First-principles data

formula & system & functional & distance from the osmium centre to a ligand chlorine atom [Å] & smallest Cl–Os–Cl bond angle [°] & maximum Cl-Os-Cl angle [°] \\
\hline
gaseous OsCl4⁻ & quartet, anion of: osmium tetrachloride & ωB97X-D3(BJ) & 2.288 & 90 & 180 \\